{"compound": "YSc2Ir3", "space_group": "P4/mmm, no. 123", "method": "r²SCAN", "reflectance at 450 nm [%]": 34, "reflectance at 550 nm [%]": 52, "reflectance at 633 nm [%]": 65, "reflectance at 650 nm [%]": 67}
{"compound": "PbMgSn2Cl8", "space_group": "P2/m", "method": "r²SCAN+rVV10", "m*_DOS (electrons) [m0]": 2.6, "electron effective density of states (Nc) at room temperature [cm⁻³]": 1e+20, "gap to the next-higher conduction band [eV]": 0.07, "hole effective mass m_p* [m0]": 1.0, "valence-band density-of-states effective mass [m0]": 1.4, "300 K effective density of valence-band states N_V [cm⁻³]": 4.1e+19}
{"compound": "CsSeH (cesium hydroselenide)", "space_group": "P21/m, no. 11", "method": "r²SCAN+rVV10", "volume per atom [Å3/atom]": 28.3}
{"compound": "La2Ru2Ga", "space_group": "Cmce, no. 64", "method": "r²SCAN", "ε″ (interband, 3 eV)": 19, "ε″ (interband, 5 eV)": 7.5}
{"compound": "Li2MnGeO4", "space_group": "Pmn21, no. 31", "method": "r²SCAN+U shifted to the HSE06 gap", "E_onset (direct absorption, α = 1/μm) [eV]": 4.15, "calculated absorption onset relative to the band gap [eV]": 0.17, "E_onset (direct absorption, α = 10/μm) [eV]": 6.07, "α_direct at λ = 589 nm [per μm]": 0.00, "ideal solar conversion efficiency of a 0.5 micron thick PV cell without phonon-assisted absorption [%]": 0.0}
{"compound": "Li2FeI4", "space_group": "P-42m, no. 111", "method": "HSE", "calculated minimum direct band gap [eV]": 3.43, "calculated band-gap energy (incl. SOC) [eV]": 3.21}
{"compound": "V5As4", "space_group": "I4/m, no. 87", "method": "r²SCAN", "ħω_p [eV]": 1.89, "rms electron group velocity at E_F [×10⁵ m/s]": 2.08, "ρλ [×10⁻¹⁶ Ω m²]": 31.5, "ħω_p,min [eV]": 1.45, "maximum Drude plasma frequency [eV]": 2.55, "ρ_0λ along the best axis [×10⁻¹⁶ Ω m²]": 19.1}
{"compound": "Sc2Cr2O7", "space_group": "C2/m", "method": "r²SCAN+U", "closest Cr–O contact distance [angstrom]": 1.76, "closest Sc–O contact distance [angstrom]": 2.04}